Within PBEsol+DMFT at 600 K with a fixed double counting, paramagnetic, Nb3Te2 [I4/mmm] is found to have a DMFT-calculated electronic gap of the paramagnet of 0.0 eV, a DMFT mass renormalization of 1.09, a DMFT electronic specific heat coefficient per formula unit of 6.0 mJ/(mol K²), a DMFT instantaneous local magnetic moment of 1.746 μ_B and a long-time local moment from DMFT of 0.10 μ_B.

Sc6S5 [C2/m] was studied in PBEsol, where its cell volume per atom equals 18.1 A^3/atom.

Within r2SCAN, La2TiN3 [C2/c] is found to have a formation energy per atom of -1.65 eV/atom.

Within r2SCAN, NbRh4Pt4 [I4/mmm] is found to have a D_calc of 16.09 g cm⁻³, a formation energy with respect to competing phases of -21 meV/atom, a cohesive energy of 6.04 eV/atom and a DOS(EF) of 0.79 per eV per atom.

Within r²SCAN+U, Y2VO5 [C2/c] (remark: the magnetic order is undecided) is found to have a net magnetic moment μ of 0.12 μ_B/atom.

Within HSE06, BaCaSi [Pnma] is found to have a Young's modulus E from the HSE06 hybrid functional of 51 GPa, a shear modulus of 20.7 GPa, a bulk modulus K at the HSE06 level of 33 GPa and an isotropic aggregate Poisson's ratio of 0.242.

CaGaGe [P63/mmc] was studied in r2SCAN, where its net magnetic moment μ equals 0.00 μ_B/atom.

Within r2SCAN, a (332)-oriented surface of La3Ni4Ga4 [I-43m] is found to have a surface energy γ of 1.30 J/m2.